According to r2SCAN ΔSCF on r2SCAN+rVV10 geometries, a surface W atom (bonded to H and 10 W; level with the adsorbate-free surface's top heavy atom; one of 2 alike) beside reacted SiH(NMe2)3 (split into C6H18N3Si (on W) and H (on W)) on bare W(110) surface (coverage 0.88 per nm²) (remark: its lab check passed, but had no case like this; other products may be lower) has a core-level W 4f7/2 binding energy (from the Fermi level, calibrated to one measured line) of 31.15 eV, a core-level W 4f7/2 binding-energy shift (relative to the substrate's own line) of -0.24 eV, an initial-state part of the W 4f7/2 shift (relative to the substrate's own line) of -0.12 eV and a final-state (screening) part of the W 4f7/2 shift (relative to the substrate's own line) of -0.12 eV.